DFT results

With HSE06 hybrid DFT, we obtain for a (101̄0)-oriented slab of LiLaAg₂P₂ (film thickness ~15 Å, plane indexed on the ordered lattice) a computed band gap of 0.48 eV.
Calculations on the VTlF₂(112̄0) surface (space group R3̄m) (film thickness 8.2 Å) with PBEsol+DMFT yield a computed band gap of 0.00 eV.
Calculations on the GaAlAsSb(100) surface (space group Pmm2) (film thickness 18.8 Å) with DFT-LDA yield a computed band gap of 0.48 eV.
With HISS, we obtain for the HfTi₃Cu₂(110) surface (space group P4mm) (film thickness 8.4 Å) a computed band gap of 0.00 eV.
With GLLB-SC, we obtain for Ba₂Sr₂HfSnS₈ (space group Pm) a computed band gap of 4.47 eV.
With BEEF-vdW, we obtain for the Y₂Pt₂Bi(100) surface (space group P4/mbm) (film thickness 7.9 Å) a computed band gap of 0.00 eV.
Calculations on the BaPdGe₂(112̄0) surface (space group R3̄m) (film thickness 8.6 Å) with HSE06 hybrid DFT yield a computed band gap of 0.00 eV.
Calculations on the YZn₂Ge₂(001) surface (space group Cmcm) (film thickness 6.0 Å) with HSE06 hybrid DFT yield a computed band gap of 0.00 eV.
With HISS, we obtain for the Pb₅Sn₂Se₇(001) surface (space group C2/m) (film thickness 9.5 Å) a computed band gap of 1.06 eV.
Calculations on the Zr₆CN₂(101̄0) surface (space group P3̄1m) (film thickness 14.7 Å) with HSE06 hybrid DFT yield a computed band gap of 0.00 eV.
Calculations on Ba2Mg2Ag2AlGa (space group Pm) with r2SCAN meta-GGA yield a computed band gap of 0.00 eV.
Calculations on a two-dimensional structure of MgSnAt₄ (space group C2/m) (2-layer) with HSE06+D3 yield a computed band gap of 2.21 eV.
Calculations on the CaBiS₂Br(110) surface (space group C2/m) (film thickness 7.7 Å) with rSCAN yield a computed band gap of 2.44 eV.
With HSE06 hybrid DFT, we obtain for the OsBiSe(010) surface (space group P2₁/c) (film thickness 12.8 Å) a computed band gap of 0.42 eV.
Calculations on ZrTiNb₂Ni₄Si₈ (space group I4mm) with MS-PBEl yield a computed band gap of 0.00 eV.
With HSE12, we obtain for the NaO₂Cl(100) surface (space group C2/c) (film thickness 5.8 Å) a computed band gap of 5.48 eV.